With scalar-relativistic r2SCAN, we obtain for an isolated neutral Ru–Sb atom pair (lowest state found, a positive value means Sb is the positive end of the dipole) a dipole moment (1.4 Å apart) of 1.48 D, a dipole moment (1.5 Å apart) of 0.81 D, a dipole moment (1.6 Å apart) of 0.18 D, a dipole moment (1.8 Å apart) of -0.23 D, a dipole moment (2 Å apart) of -0.47 D and a dipole moment (2.2 Å apart) of -0.78 D.
Calculations on gaseous HfBr4 (name: hafnium tetrabromide) with ωB97M-V without VV10//ωB97X-D3(BJ) yield a dipole moment of 0.01 D.
Calculations on gaseous ZrF4(SMe2) (name: (dimethyl sulfide)tetrafluorozirconium) with ωB97M-V without VV10//ωB97X-D3(BJ) yield a dipole moment of 5.01 D.
Calculations on gaseous SbOF (name: fluorooxoantimony) with ωB97M-V without VV10//ωB97X-D3(BJ) yield a dipole moment of 4.24 D.
With PBE0-D3(BJ), we obtain for gaseous [AlCl2(OiPr)]2 a dipole moment of 0.00 D, a HOMO energy of -8.81 eV, a calculated HOMO-LUMO gap of 8.34 eV, a zero-point energy of 544.0 kJ/mol, a standard entropy at 298 K of 593 J/(mol K) and a harmonic wavenumber of the strongest infrared band of 720 cm-1.
Calculations on gaseous La(iPrCp)3 (name: tris(isopropylcyclopentadienyl)lanthanum) with ωB97M-V without VV10//ωB97X-D3(BJ) yield a dipole moment of 1.42 D.
Calculations on gaseous GaCl2(PH3) (name: dichloro(phosphine)gallium) with ωB97M-V without VV10//ωB97X-D3(BJ) yield a dipole moment of 5.18 D.
With scalar-relativistic r2SCAN, we obtain for an isolated pair of neutral Al and La atoms (lowest electronic state found, positive if the La end is positive) a dipole moment (2 Å apart) of 6.08 D, a dipole moment (2.2 Å apart) of 6.14 D and a dipole moment (2.4 Å apart) of 2.87 D.
With PBE0-D3(BJ), we obtain for gaseous AuMe(PEt3) a dipole moment of 5.80 D, a HOMO energy of -6.15 eV, a calculated HOMO-LUMO gap of 5.80 eV, a zero-point energy of 620.1 kJ/mol, a standard entropy at 298 K of 516 J/(mol K) and a harmonic wavenumber of the strongest infrared band of 3131 cm-1.
With ωB97M-V without VV10//ωB97X-D3(BJ), we obtain for gaseous OtBu (name: tert-butoxyl radical) a dipole moment of 2.11 D.
Calculations on gaseous ZrCl4(PMe3) (name: tetrachloro(trimethylphosphine)zirconium) with ωB97M-V without VV10//ωB97X-D3(BJ) yield a dipole moment of 6.35 D.
With ωB97M-V without VV10//ωB97X-D3(BJ), we obtain for gaseous PHMe (name: hydrido(methyl)phosphorus) a dipole moment of 1.25 D.
With rev-vdW-DF2, we obtain for gaseous Zr(hmds)(C5H5)Cl2 (from the crystal with space group P-1, 2 formula units per primitive cell, hypothetical packing copied from the Ti analogue) a dipole moment of 3.45 D, a mean Zr-Cl bond length of 2.388 Å, a mean Zr-N bond length of 2.052 Å and a mean Zr-C bond length of 2.538 Å.
Calculations on gaseous Sr(guan)2 (guan: N,N'-diisopropyl-2-dimethylamidoguanidinato) with PBE0-D3(BJ) yield a dipole moment of 0.35 D, a HOMO energy of -5.29 eV, a calculated HOMO-LUMO gap of 4.89 eV, a zero-point energy of 1514.5 kJ/mol, a standard entropy at 298 K of 844 J/(mol K) and a harmonic wavenumber of the strongest infrared band of 1532 cm-1.
Calculations on gaseous BMe2Cl with PBE0-D3(BJ) yield a dipole moment of 1.64 D, a HOMO energy of -8.29 eV, a calculated HOMO-LUMO gap of 7.57 eV, a zero-point energy of 204.9 kJ/mol, a standard entropy at 298 K of 315 J/(mol K) and a harmonic wavenumber of the strongest infrared band of 1102 cm-1.
With PBE0-D3(BJ), we obtain for gaseous Sn(OEt)2 a dipole moment of 1.72 D, a HOMO energy of -7.21 eV, a calculated HOMO-LUMO gap of 5.26 eV, a zero-point energy of 366.4 kJ/mol, a standard entropy at 298 K of 428 J/(mol K) and a harmonic wavenumber of the strongest infrared band of 1129 cm-1.
Calculations on gaseous Y2(C4H14NSi2)6 (C4H14NSi2 has SMILES C[SiH](C)[N-][SiH](C)C) (from the crystal with space group P-1, 2 formula units per primitive cell) with rev-vdW-DF2 yield a dipole moment of 1.65 D, a lowest harmonic wavenumber of 18 cm-1, a mean Y-N bond length of 2.362 Å and a mean bridged Y-Y distance of 3.636 Å.
With ωB97X-D3(BJ), we obtain for gaseous V(NH2NH)(OH)Cl3 a dipole moment of 7.12 D.
With ωB97M-V without VV10//ωB97X-D3(BJ), we obtain for gaseous CF3CHFCF3 (name: 1,1,1,2,3,3,3-heptafluoropropane) a dipole moment of 1.41 D and a mean static electronic polarizability of 6.67 Å³.
Calculations on gaseous P(NEt2)3 with PBE0-D3(BJ) yield a dipole moment of 1.10 D, a HOMO energy of -5.45 eV, a calculated HOMO-LUMO gap of 5.23 eV, a zero-point energy of 1105.5 kJ/mol, a standard entropy at 298 K of 626 J/(mol K) and a harmonic wavenumber of the strongest infrared band of 3124 cm-1.
Calculations on gaseous CFBrI2 (name: bromofluorodiiodomethane) with ωB97M-V without VV10//ωB97X-D3(BJ) yield a dipole moment of 0.79 D.
Calculations on an isolated pair of neutral Y and Xe atoms (lowest electronic state found, positive if the Xe end is positive) with scalar-relativistic r2SCAN yield a dipole moment (0.35 Å apart) of -2.59 D, a dipole moment (0.4 Å apart) of -0.60 D, a dipole moment (0.45 Å apart) of -1.91 D, a dipole moment (0.5 Å apart) of -2.70 D, a dipole moment (0.6 Å apart) of -2.90 D and a dipole moment (0.7 Å apart) of 0.84 D.
With ωB97M-V without VV10//ωB97X-D3(BJ), we obtain for gaseous AlEt (name: ethylaluminium) a dipole moment of 0.57 D.
With ωB97X-D3(BJ), we obtain for gaseous Ir(cyclo[C(CH2)CHCHCHCH])(cod) (cod: 1,5-cyclooctadiene) a dipole moment of 0.55 D.
With scalar-relativistic r2SCAN, we obtain for an isolated neutral N–Ti atom pair (lowest state found, a positive value means Ti is the positive end of the dipole) a dipole moment (0.8 Å apart) of -3.10 D, a dipole moment (0.9 Å apart) of -2.82 D, a dipole moment (1 Å apart) of -1.97 D, a dipole moment (1.1 Å apart) of -0.89 D, a dipole moment (1.2 Å apart) of 0.25 D and a dipole moment (1.3 Å apart) of 1.32 D.
Calculations on gaseous Pt(CH3)3Cp with ωB97X-D3(BJ) yield a dipole moment of 1.34 D.
Calculations on gaseous Hf(C11H19O4)2(NEt2)2 (C11H19O4 has SMILES CC(C)(C)OC(=O)C=C([O-])OC(C)(C)C) (from the crystal with space group P-1, 4 formula units per primitive cell, an ordered model of a disordered crystal) with rev-vdW-DF2 yield a dipole moment of 1.06 D, a mean Hf-O bond length of 2.157 Å and a mean Hf-N bond length of 2.058 Å.
Calculations on gaseous GeMe3(OEt) with PBE0-D3(BJ) yield a dipole moment of 1.49 D, a HOMO energy of -7.17 eV, a calculated HOMO-LUMO gap of 6.88 eV, a zero-point energy of 472.5 kJ/mol, a standard entropy at 298 K of 449 J/(mol K) and a harmonic wavenumber of the strongest infrared band of 837 cm-1.
With rev-vdW-DF2, we obtain for gaseous Ru(cod)(C7H5F3) (C7H5F3 has SMILES FC(F)(F)c1ccccc1) (from the crystal with space group P212121, 4 formula units per primitive cell) a dipole moment of 2.96 D and a mean Ru-C bond length of 2.207 Å.
With scalar-relativistic r2SCAN, we obtain for an isolated neutral Rh–Au atom pair (lowest state found, a positive value means Au is the positive end of the dipole) a dipole moment (0.9 Å apart) of -0.98 D, a dipole moment (1 Å apart) of -0.97 D, a dipole moment (1.1 Å apart) of 1.60 D, a dipole moment (1.2 Å apart) of -0.86 D, a dipole moment (1.3 Å apart) of 0.08 D and a dipole moment (1.4 Å apart) of -0.58 D.
Calculations on gaseous Mo(CH2CHCH2)(HCOO)(CO)2 with ωB97X-D3(BJ) yield a dipole moment of 3.31 D.
Calculations on gaseous MoCl4(OEt) (name: tetrachloro(ethoxo)molybdenum) with ωB97M-V without VV10//ωB97X-D3(BJ) yield a dipole moment of 4.78 D.